Crystal  Symmetry  System  Method  Remark  e²qQ/h for ¹⁷O [MHz]  net unpaired spin inside the atomic Voronoi polyhedron [electrons]
monoclinic HfO2  P21/c  Ta on Hf's site, charge 0, spin 1/2, about C1 symmetry, nucleus: O with 1 Ta at 2.01 Å and 2 Hf at 2.07 to 2.13 Å, 2.01 Å from the atom with the most spin  r²SCAN on HSE06 geometries  -  -1.36  0.030
alpha-quartz SiO2  P3221  Re on Si's site, charge -1, spin 2, about C2 symmetry, nucleus: O with 2 Si at 1.62 to 1.63 Å, 4.28 Å from the atom with the most spin, mean of 2 alike  r²SCAN on HSE06 geometries  the ground state is unsure  -4.47  0.007